According to PBEsol on HSE06 geometries, a defect pair of the C self-interstitial and the C self-interstitial (C(i)–C(i)) in 4H-silicon carbide (4H polytype, charge +1, spin 1/2, about Cs symmetry, nucleus: C with 2 C at 1.32 to 1.43 Å and 2 Si at 1.81 to 2.06 Å, part of the defect, 1.32 Å from the atom with the most spin) has an isotropic ¹³C hyperfine coupling constant of -11.3 MHz, a b(¹³C) (where A∥ = a + 2b) of 15.5 MHz and a ∫(ρ↑ − ρ↓) dV over the atom's Voronoi cell of 0.115 electrons.